Simulation summary

tetragonal AlLa2Rh3Si4 (P-4m2) | r2SCAN | stiffness coefficient c11 201 GPa | stiffness coefficient c12 91.8 GPa | stiffness coefficient c13 110 GPa | stiffness coefficient c33 204 GPa | stiffness coefficient c44 67.2 GPa | stiffness coefficient c66 26.2 GPa
tetragonal FeMn3Pt12 (P4/mmm) | r2SCAN | stiffness coefficient c11 320 GPa | stiffness coefficient c12 190 GPa | stiffness coefficient c13 189 GPa | stiffness coefficient c33 322 GPa | stiffness coefficient c44 117 GPa | stiffness coefficient c66 118 GPa
PtAuF6 (P-1) | r2SCAN | stiffness coefficient c44 18.6 GPa | stiffness coefficient c55 18.0 GPa | stiffness coefficient c66 12.7 GPa | stiffness coefficient c14 8.3 GPa | stiffness coefficient c15 -2.9 GPa | stiffness coefficient c16 2.3 GPa
orthorhombic BH4LiO4 (Pbca) | r2SCAN | stiffness coefficient c44 20.8 GPa | stiffness coefficient c55 42.0 GPa | stiffness coefficient c66 25.6 GPa
anatase O2Ti (I4_1/amd) | r2SCAN | stiffness coefficient c11 364 GPa | stiffness coefficient c12 159 GPa | stiffness coefficient c13 153 GPa | stiffness coefficient c33 209 GPa | stiffness coefficient c44 50.3 GPa | stiffness coefficient c66 64.8 GPa
triclinic AsS3Sr (P1) | r2SCAN+rVV10 | stiffness coefficient c45 1.2 GPa | stiffness coefficient c46 -2.2 GPa | stiffness coefficient c56 -0.1 GPa
hexagonal BaPt (P6_3/mmc) | r2SCAN | stiffness coefficient c11 74.4 GPa | stiffness coefficient c12 40.5 GPa | stiffness coefficient c13 38.4 GPa | stiffness coefficient c33 118 GPa | stiffness coefficient c44 15.9 GPa
tetragonal InRu4Sc5 (P4/mmm) | r2SCAN | stiffness coefficient c11 240 GPa | stiffness coefficient c12 71.8 GPa | stiffness coefficient c13 81.2 GPa | stiffness coefficient c33 170 GPa | stiffness coefficient c44 48.0 GPa | stiffness coefficient c66 47.1 GPa
monoclinic C9H4FeN2O4 (P2_1/c) | r2SCAN+rVV10 | stiffness coefficient c46 5.4 GPa
tetragonal Hf3Mg5 (P4/mmm) | r2SCAN | stiffness coefficient c11 128 GPa | stiffness coefficient c12 8.8 GPa | stiffness coefficient c13 50.3 GPa | stiffness coefficient c33 47.4 GPa | stiffness coefficient c44 42.1 GPa | stiffness coefficient c66 13.0 GPa
Y3Mg3RhIr2 (P-62m) | r2SCAN | stiffness coefficient c11 140 GPa | stiffness coefficient c12 65.0 GPa | stiffness coefficient c13 80.3 GPa | stiffness coefficient c33 130 GPa | stiffness coefficient c44 50.6 GPa
thenardite-type Ag2O4S | r2SCAN | stiffness coefficient c44 6.5 GPa | stiffness coefficient c55 14.9 GPa | stiffness coefficient c66 8.5 GPa
cubic CuPdSnY (F-43m) | r2SCAN | stiffness coefficient c11 133 GPa | stiffness coefficient c12 95.7 GPa | stiffness coefficient c44 36.7 GPa
monoclinic MnS4Zr2 (C2/m) | r2SCAN | stiffness coefficient c44 41.4 GPa | stiffness coefficient c55 33.9 GPa | stiffness coefficient c66 50.6 GPa | stiffness coefficient c15 -3.4 GPa | stiffness coefficient c25 -3.6 GPa | stiffness coefficient c35 -5.5 GPa
monoclinic BiSi2Te3Y6 (C2/m) | r2SCAN+rVV10 | stiffness coefficient c46 -7.7 GPa
monoclinic HfSc4Zr (C2/c) | r2SCAN | stiffness coefficient c44 29.3 GPa | stiffness coefficient c55 40.7 GPa | stiffness coefficient c66 29.9 GPa | stiffness coefficient c15 -0.1 GPa | stiffness coefficient c25 0.0 GPa | stiffness coefficient c35 0.1 GPa